With r2SCAN meta-GGA, we obtain for Na2In (space group C2221) (geometry optimized at the r²SCAN level, axis convention a < c < b) (remark: its Fermi surface is small, so slight doping could change this greatly) a product ρλ of resistivity and mean free path (constant mean free path, along a) of 294 ×10⁻¹⁶ Ω m², a product ρλ of resistivity and mean free path (constant mean free path, along b) of 387 ×10⁻¹⁶ Ω m², a product ρλ of resistivity and mean free path (constant mean free path, along c) of 264 ×10⁻¹⁶ Ω m² and a product ρλ of resistivity and mean free path (constant mean free path, from the conductivity's mean over directions) of 307 ×10⁻¹⁶ Ω m². With DFT (PBEsol), we obtain for VIr3 (space group Pm-3m) (remark: not checked against measurements) a product ρλ of resistivity and mean free path (constant mean free path) of 10.2 ×10⁻¹⁶ Ω m². Calculations on BaAg2Ge2 (space group I4/mmm) (r2SCAN-optimized geometry) with r2SCAN + SOC yield a product ρλ of resistivity and mean free path (constant mean free path, along a) of 18.3 ×10⁻¹⁶ Ω m², a product ρλ of resistivity and mean free path (constant mean free path, along c) of 11.6 ×10⁻¹⁶ Ω m² and a product ρλ of resistivity and mean free path (constant mean free path, from the conductivity's mean over directions) of 15.3 ×10⁻¹⁶ Ω m². Calculations on ZrNiAl-type HfRuP with HSE06 hybrid DFT (remark: not checked against measurements; the lattice has imaginary phonons at 295 K in one or more functionals) yield a product ρλ of resistivity and mean free path (constant mean free path, along a) of 29.2 ×10⁻¹⁶ Ω m², a product ρλ of resistivity and mean free path (constant mean free path, along c) of 11.5 ×10⁻¹⁶ Ω m² and a product ρλ of resistivity and mean free path (constant mean free path, averaged over directions) of 19.3 ×10⁻¹⁶ Ω m². With r2SCAN meta-GGA, we obtain for In3S4 (space group Fd-3m) (r2SCAN-optimized geometry) a product ρλ of resistivity and mean free path (constant mean free path) of 23.8 ×10⁻¹⁶ Ω m². Calculations on beta-PdZn (space group P4/mmm) with r2SCAN meta-GGA (remark: not checked against measurements) yield a product ρλ of resistivity and mean free path (constant mean free path, along a) of 14.6 ×10⁻¹⁶ Ω m², a product ρλ of resistivity and mean free path (constant mean free path, along c) of 7.27 ×10⁻¹⁶ Ω m² and a product ρλ of resistivity and mean free path (constant mean free path, averaged over directions) of 10.9 ×10⁻¹⁶ Ω m². Calculations on breithauptite (NiSb) (space group P63/mmc) (r2SCAN structure) with DFT (PBEsol) yield a product ρλ of resistivity and mean free path (constant mean free path, along a) of 9.40 ×10⁻¹⁶ Ω m², a product ρλ of resistivity and mean free path (constant mean free path, along c) of 10.2 ×10⁻¹⁶ Ω m² and a product ρλ of resistivity and mean free path (constant mean free path, from the conductivity's mean over directions) of 9.65 ×10⁻¹⁶ Ω m². With HSE06 hybrid DFT, we obtain for rock-salt NbC (space group Fm-3m) (remark: not checked against measurements) a product ρλ of resistivity and mean free path (constant mean free path) of 7.18 ×10⁻¹⁶ Ω m². With DFT (PBEsol), we obtain for YZn5 (space group P6/mmm) (r2SCAN-optimized geometry) a product ρλ of resistivity and mean free path (constant mean free path, along a) of 14.7 ×10⁻¹⁶ Ω m², a product ρλ of resistivity and mean free path (constant mean free path, along c) of 12.8 ×10⁻¹⁶ Ω m² and a product ρλ of resistivity and mean free path (constant mean free path, from the conductivity's mean over directions) of 14.0 ×10⁻¹⁶ Ω m². Calculations on CsCl-type LiPd (space group Pm-3m) (r2SCAN structure) with r2SCAN + SOC yield a product ρλ of resistivity and mean free path (constant mean free path) of 10.3 ×10⁻¹⁶ Ω m². Calculations on Zr5Rh2In4 (space group Pbam) (r2SCAN structure, axes c < a < b) with LAK yield a product ρλ of resistivity and mean free path (constant mean free path, along a) of 84.1 ×10⁻¹⁶ Ω m², a product ρλ of resistivity and mean free path (constant mean free path, along b) of 179 ×10⁻¹⁶ Ω m², a product ρλ of resistivity and mean free path (constant mean free path, along c) of 15.0 ×10⁻¹⁶ Ω m² and a product ρλ of resistivity and mean free path (constant mean free path, from the conductivity's mean over directions) of 35.7 ×10⁻¹⁶ Ω m². With r2SCAN + SOC, we obtain for CaPt2 (space group P63/mmc) (r2SCAN structure) a product ρλ of resistivity and mean free path (constant mean free path, along a) of 22.8 ×10⁻¹⁶ Ω m², a product ρλ of resistivity and mean free path (constant mean free path, along c) of 31.0 ×10⁻¹⁶ Ω m² and a product ρλ of resistivity and mean free path (constant mean free path, from the conductivity's mean over directions) of 25.0 ×10⁻¹⁶ Ω m². Calculations on α-MoSi2 (space group I4/mmm) (r2SCAN structure) with LAK yield a product ρλ of resistivity and mean free path (constant mean free path, along a) of 70.2 ×10⁻¹⁶ Ω m², a product ρλ of resistivity and mean free path (constant mean free path, along c) of 59.2 ×10⁻¹⁶ Ω m² and a product ρλ of resistivity and mean free path (constant mean free path, from the conductivity's mean over directions) of 66.1 ×10⁻¹⁶ Ω m². Calculations on Li2IrGa (space group F-43m) (r2SCAN-optimized geometry) with HSE06 hybrid DFT yield a product ρλ of resistivity and mean free path (constant mean free path) of 10.0 ×10⁻¹⁶ Ω m². With r2SCAN + SOC, we obtain for Sr2Cu2O5 (space group Pbam) (r2SCAN structure, axes c < a < b) (remark: it has a gap, or nearly one, in some functional, so may be no metal) a product ρλ of resistivity and mean free path (constant mean free path, along a) of 78.5 ×10⁻¹⁶ Ω m², a product ρλ of resistivity and mean free path (constant mean free path, along b) of 138 ×10⁻¹⁶ Ω m², a product ρλ of resistivity and mean free path (constant mean free path, along c) of 29.9 ×10⁻¹⁶ Ω m² and a product ρλ of resistivity and mean free path (constant mean free path, from the conductivity's mean over directions) of 56.1 ×10⁻¹⁶ Ω m². Calculations on LaPdIn2 (space group Cmcm) (geometry optimized at the r²SCAN level, axis convention a < c < b) with r2SCAN meta-GGA yield a product ρλ of resistivity and mean free path (constant mean free path, along a) of 18.2 ×10⁻¹⁶ Ω m², a product ρλ of resistivity and mean free path (constant mean free path, along b) of 17.2 ×10⁻¹⁶ Ω m², a product ρλ of resistivity and mean free path (constant mean free path, along c) of 17.8 ×10⁻¹⁶ Ω m² and a product ρλ of resistivity and mean free path (constant mean free path, from the conductivity's mean over directions) of 17.7 ×10⁻¹⁶ Ω m².